Computed values

Compound & Case & Theory & Remark & Result \\
\hline
HF$_2$⁻-mediated Si–O bond scission in the SiO$_2$ model cluster Si(OH)$_3$-OSiH$_3$ in water & extra explicit waters: 6, etchant: 1 M, mechanism: associative & ωB97M-V/C-PCM//B3LYP-D4 & this method missed its lab check; the change with temperature is unreliable & log10 of the Eyring rate per bond in s⁻¹ (80 °C, 1 mol/L of etchant) 2.2 \\
wet-etch step in which aqueous OH⁻ cleaves SiH$_2$(OH)-H at the Si-H bond & extra explicit waters: 3, etchant: 1 M, mechanism: associative & r²SCAN-D4/SMD//B3LYP-D4 & this method missed its lab check; the change with temperature is unreliable & log10 of the Eyring rate per bond in s⁻¹ (80 °C, 1 mol/L of etchant) 4.5 \\
HF$_2$⁻(aq) cleavage of the Si-B linkage in SiF$_3$-BH$_3$⁻, a cluster representing boron-doped silicon & extra explicit waters: 3, etchant: 1 M, mechanism: associative & r²SCAN-D4/SMD//B3LYP-D4 & this method missed its lab check; the change with temperature is unreliable; continuum solvation is poor at so high a charge & log10 of the Eyring rate per bond in s⁻¹ (80 °C, 1 mol/L of etchant) -1.7 \\
OH⁻-mediated In–As bond scission in the InAs model cluster In(OH)$_2$(H$_2$O)-AsH$_2$ in water & 4 additional explicit water molecules, 1 M etchant, hydrolysis & PBE0-D3(BJ)/SMD//B3LYP-D4 & this method missed its lab check; the change with temperature is unreliable; the metal has fewer neighbors than in many solids, so may react far more easily than its film; the metal may hold too few waters; ωB97M-V's barriers on metals are below measured ones & log10 of the Eyring rate per bond in s⁻¹ (80 °C, 1 mol/L of etchant) -4.1 \\
aqueous reaction SiH(OH)$_2$-NHSiH$_3$ + F⁻ + NH$_4$⁺ (Si–N cleavage, silicon nitride cluster model) & associative mechanism, 3 additional explicit waters, preformed etchant complex at 1 mol/L & r²SCAN-D4/SMD//B3LYP-D4 & this method missed its lab check; the change with temperature is unreliable; ωB97M-V's Si-N barriers are far below those from measured etch rates & log10 of the Eyring rate per bond in s⁻¹ (80 °C, 1 mol/L of preassociated etchant) 4.9 \\
Ge(GeH$_3$)$_2$(OH)-H + HO$_2$⁻ reaction (aqueous Ge–H oxidation, Ge cluster model) & extra explicit H2O: 3, etchant: 1 mol/L, mechanism: one-step oxidation & LC-ωPBE-D3(BJ)/SMD//B3LYP-D4 & this method missed its lab check; the change with temperature is unreliable; ωB97M-V's barriers for Ge and SiGe are far above those from measured etch rates & log10 of the Eyring rate per bond in s⁻¹ (80 °C, 1 mol/L of etchant) -9.5 \\
F⁻-mediated Si–Si scission of Si(OH)$_3$-Si(SiH$_3$)(GeH$_3$)$_2$ (a cluster representing SiGe) in aqueous medium & extra explicit waters: 3, etchant: 1 M, mechanism: associative & LC-ωPBE-D3(BJ)/SMD//B3LYP-D4 & this method missed its lab check; the change with temperature is unreliable & log10 of the Eyring rate per bond in s⁻¹ (80 °C, 1 mol/L of etchant) 3.6 \\
NH$_3$-assisted oxidation by H$_2$O$_2$ in water of the Ge-Si bond in a GeH(SiH$_3$)(OH)-SiH$_3$ cluster representing SiGe & microsolvated by 3 additional waters, 1 M etchant with its components preassociated, oxidation via a stepwise route & ωB97M-V/C-PCM//B3LYP-D4 & this method missed its lab check; the change with temperature is unreliable; ωB97M-V's barriers for Ge and SiGe are far above those from measured etch rates & log10 of the Eyring rate per bond in s⁻¹ (80 °C, 1 mol/L of preassociated etchant) 2.0 \\
F⁻-mediated Si–Si scission of SiF$_3$-Si(SiH$_3$)$_2$GeH$_3$ (a cluster representing SiGe) in aqueous medium & extra explicit waters: 3, etchant: 1 M, mechanism: associative & PBE0-D3(BJ)/SMD//B3LYP-D4 & this method missed its lab check; the change with temperature is unreliable; the vibrations don't confirm a saddle & log10 of the Eyring rate per bond in s⁻¹ (80 °C, 1 mol/L of etchant) 6.1 \\
aqueous cleavage of the Si-Sb bond of SiF3-SbH2 (a cluster model of antimony-doped silicon) by F⁻ & extra explicit waters: 3, etchant: 1 M, mechanism: associative & ωB97M-V/C-PCM//B3LYP-D4 & this method missed its lab check; the change with temperature is unreliable; rough, as its top isn't a saddle & log10 of the Eyring rate per bond in s⁻¹ (80 °C, 1 mol/L of etchant) 5.0 \\
aqueous-phase scission of the tantalum–oxygen bond in TaO(OH)$_2$-OTaO(OH)$_2$ (a molecular model for Ta$_2$O$_5$) by H$_2$SO$_4$ & 3 extra explicit H2O, [preassociated etchant] = 1 M, via initial coordination of the entering group to the metal & ωB97M-V/C-PCM//B3LYP-D4 & this method missed its lab check; the metal has fewer neighbors than in many solids, so may react far more easily than its film; the metal may hold too few waters; ωB97M-V's barriers on metals are below measured ones; forms with a further bridge, which can be much lower, were left out & log10 of the Eyring rate per bond in s⁻¹ (25 °C, 1 mol/L of preassociated etchant) -1.4 \\
the aqueous oxidation of the Si-Si bond of Si(OH)2-Si on an edge of a ten-atom cage cut from silicon and capped with H, as on a (100) face (a cluster model of silicon) by H2O2 with NH3 & 3 further explicit waters, etchant at 1 mol/L, its parts already together, multistep oxidation & ωB97M-V/C-PCM//B3LYP-D4 & this method missed its lab check; the change with temperature is unreliable & log10 of the Eyring rate per bond in s⁻¹ (80 °C, 1 mol/L of preassociated etchant) 3.0 \\
aqueous Si–N hydrolysis of the SiF$_3$-N(SiH$_3$)$_2$ cluster model of SiN_x with water as the attacking species & 1 extra explicit H2O, pure water, associative mechanism & r²SCAN-D4/SMD//B3LYP-D4 & this method missed its lab check; the change with temperature is unreliable; ωB97M-V's Si-N barriers are far below those from measured etch rates & log10 of the Eyring rate per bond in s⁻¹ (80 °C, in pure water) 3.7; log10 of the Eyring rate per bond in s⁻¹ (160 °C, in pure water) 3.8 \\
the aqueous cleavage of the Si-F bond of Si(OSiH3)3-F (a cluster model of fluorinated SiO2) by OH⁻ & 3 further explicit waters, etchant at 1 mol/L, associative path & r²SCAN-D4/SMD//B3LYP-D4 & this method missed its lab check; rough, as its top isn't a saddle & log10 of the Eyring rate per bond in s⁻¹ (25 °C, 1 mol/L of etchant) 6.1 \\
reaction Si(SiH$_3$)F$_2$-SiH$_3$ + F⁻ (Si-Si cleavage, aqueous, Si cluster model) & +1 explicit H2O, [etchant] = 1 M, associative route & r²SCAN-D4/SMD//B3LYP-D4 & this method missed its lab check; the change with temperature is unreliable; rough, as its top isn't a saddle; with so few waters the barrier may be far off & log10 of the Eyring rate per bond in s⁻¹ (80 °C, 1 mol/L of etchant) 3.3 \\
Si–Si bond scission by HF$_2$⁻ in water for the silicon model cluster Si(SiH$_3$)F$_2$–SiH$_3$ & extra explicit waters: 4, etchant: 1 M, mechanism: associative & PBE0-D3(BJ)/SMD//B3LYP-D4 & this method missed its lab check; the change with temperature is unreliable & log10 of the Eyring rate per bond in s⁻¹ (80 °C, 1 mol/L of etchant) 2.5 \\
the aqueous cleavage of the Si-O bond of SiH3-OH by water (helped by H3PO4) & 3 further explicit waters, etchant at 1 mol/L, associative path & r²SCAN-D4/SMD//B3LYP-D4 & this method missed its lab check; the change with temperature is unreliable & log10 of the Eyring rate per bond in s⁻¹ (80 °C, 1 mol/L of etchant) 3.5; log10 of the Eyring rate per bond in s⁻¹ (160 °C, 1 mol/L of etchant) 3.8 \\
reaction of the SiCN model cluster Si(CH$_3$)(NH$_2$)$_2$-NHSiH$_3$ with HF$_2$⁻ and NH$_4$⁺ in water that breaks the Si–N bond & associative mechanism, 3 additional explicit waters, preformed etchant complex at 1 mol/L & r²SCAN-D4/SMD//B3LYP-D4 & this method missed its lab check; the change with temperature is unreliable; probably overstates the barrier, as another protonated group would leave first; another path, with a much lower barrier, may be taken instead; ωB97M-V's Si-N barriers are far below those from measured etch rates & log10 of the Eyring rate per bond in s⁻¹ (80 °C, 1 mol/L of preassociated etchant) 7.9 \\
breaking of the germanium-germanium bond in Ge(GeH$_3$)(OH)$_2$-GeH$_3$ (a molecular model of germanium) by the HF$_2$⁻ ion in water & no additional explicit waters, 1 M etchant, associative pathway & ωB97M-V/C-PCM//B3LYP-D4 & this method missed its lab check; the change with temperature is unreliable; with so few waters the barrier may be far off; ωB97M-V's barriers for Ge and SiGe are far above those from measured etch rates & log10 of the Eyring rate per bond in s⁻¹ (80 °C, 1 mol/L of etchant) -2.3 \\
the aqueous cleavage of the Si-Si bond of Si(OH)3-Si(SiH3)(GeH3)2 (a cluster model of SiGe) by OH⁻ & 3 further explicit waters, etchant at 1 mol/L, associative path & LC-ωPBE-D3(BJ)/SMD//B3LYP-D4 & this method missed its lab check; the change with temperature is unreliable & log10 of the Eyring rate per bond in s⁻¹ (80 °C, 1 mol/L of etchant) 4.8 \\
F⁻-containing aqueous H$_2$O$_2$ oxidation of Si(OH)F$_2$-CH$_2$SiH$_3$ at its Si-C bond (cluster model of SiC or SiCO) & microsolvated by 3 additional waters, 1 M etchant with its components preassociated, oxidation via a stepwise route & r²SCAN-D4/SMD//B3LYP-D4 & this method missed its lab check; the change with temperature is unreliable & log10 of the Eyring rate per bond in s⁻¹ (80 °C, 1 mol/L of preassociated etchant) -0.1 \\
the aqueous cleavage of the Si-N bond of Si(NH2)2F-NH2 (a cluster model of silicon nitride) by water (helped by H3PO4) & 3 further explicit waters, etchant at 1 mol/L, associative path & ωB97M-V/C-PCM//B3LYP-D4 & this method missed its lab check; the change with temperature is unreliable; another of the molecules may react from a side branch more easily; ωB97M-V's Si-N barriers are far below those from measured etch rates & log10 of the Eyring rate per bond in s⁻¹ (80 °C, 1 mol/L of etchant) 4.4; log10 of the Eyring rate per bond in s⁻¹ (160 °C, 1 mol/L of etchant) 5.9 \\
Si–O scission (cluster: Si(CH$_3$)(OH)$_2$-OSiH$_3$, model for: low-k SiCOH, etchant: aq. H$_3$PO$_4$ with H$_3$O⁺) & associative mechanism, 3 additional explicit waters, preformed etchant complex at 1 mol/L & r²SCAN-D4/SMD//B3LYP-D4 & this method missed its lab check; the change with temperature is unreliable & log10 of the Eyring rate per bond in s⁻¹ (80 °C, 1 mol/L of preassociated etchant) -0.3; log10 of the Eyring rate per bond in s⁻¹ (160 °C, 1 mol/L of preassociated etchant) 0.0 \\
aqueous cleavage of the Si-O bond of Si(CH3)2-O in the ring Si(CH3)2O(SiH2O)3 (a cluster model of a low-k organosilicate) by HF with H3O⁺ & 3 extra explicit H2O, [preassociated etchant] = 1 M, direct route, no adduct & ωB97M-V/C-PCM//B3LYP-D4 & this method missed its lab check; the change with temperature is unreliable & log10 of the Eyring rate per bond in s⁻¹ (80 °C, 1 mol/L of preassociated etchant) -3.1 \\
aqueous etching reaction in which HF acts with HCl to split the Si–N bond of Si(NHSiH$_3$)(OH)$_2$-NHSiH$_3$ (a model cluster for Si3N4) & associative mechanism, 3 additional explicit waters, preformed etchant complex at 1 mol/L & ωB97M-V/C-PCM//B3LYP-D4 & this method missed its lab check; the change with temperature is unreliable; ωB97M-V's Si-N barriers are far below those from measured etch rates & log10 of the Eyring rate per bond in s⁻¹ (80 °C, 1 mol/L of preassociated etchant) 8.2 \\